Simulation summary

Q: What does DFT-PBEsol give for KLaSn₂O₆ in C2/m (remark: doubtful)?
A: The hole mass (harmonic mean over directions) is 4.699 m_e.